First-principles data

At the HSE06-D3(BJ)//r2SCAN+rVV10 level, the etch step (*O)2SiF2 + HF(g) + H2O(g) → (*O)SiF3 + *OH + H2O(g) (HF breaking the Si-O back bond, with H2O as the proton's relay) on F/SiO2(0001) (α-quartz, F coverage 9.7 nm⁻²) (supercell cross-section 1.44 nm²) (remark: not checked against measurements) shows a pre-reaction coadsorption energy of the two molecules (negative values indicate binding) of -0.72 eV, a ΔE_rxn (separated reactants → separated products, best site found) of -0.28 eV and an energy change on forming the adsorbed products from the separated reactants of -0.48 eV.